Calculated properties

According to GGA-PBEsol, Cu on Mo at the coincident-site interface of tetragonal MoSi2 (110) and β Si3N4 (0001) (1 solute per 0.53 nm², 3:1 surface unit cell match, twist angle 29.9°, Si3N4 strain 3.1% and 2.8%) (remark: not checked against measurements; an idealized interface, with no sites tried inside the Si3N4) has an energy change on moving the solute from a substitutional site in bulk MoSi2 to the most stable segregation site of -3.10 eV.
According to r²SCAN, Al on the Si site at the (114)[1-10] symmetric tilt grain boundary in C11b MoSi2 (replacing Si at the most compressed boundary site, coverage of one solute atom per 0.81 nm²) (remark: not checked against measurements) has a segregation energy from substitutional solution in the MoSi2 bulk (negative when the solute is bound) of 0.13 eV.
According to r²SCAN, Ti substituting for Si at the tetragonal MoSi2(110)/Ta-terminated WC-type TaN(0001) coincidence interface (1 solute per 0.71 nm², 4:9 surface unit cell match, twist angle 0.1°, TaN strain 2.8% and 2.5%) (remark: not checked against measurements; an idealized interface, with no sites tried inside the TaN) has an energy change on moving the solute from a substitutional site in bulk MoSi2 to the most stable segregation site of -1.08 eV.